LAK on r²SCAN geometries gives a Ga atom (bonded to 4 O at 1.81 to 1.90 Å) in Ga2O3 in the amorphous phase (non-defective cell, melt-quench realization 8) (remark: such values missed their lab check; a learned potential made the glass) a quadrupole coupling C_Q of ⁷¹Ga of 21.3 MHz.
r²SCAN with semicore states predicts that a Ga atom (bonded to 4 O at 1.80 to 1.89 Å) in amorphous indium gallium oxide with an atomic In:Ga ratio of 1:5 (non-defective cell, melt-quench realization 8) (remark: such values missed their lab check; a learned potential made the glass) has a quadrupole coupling C_Q of ⁷¹Ga of -21.5 MHz.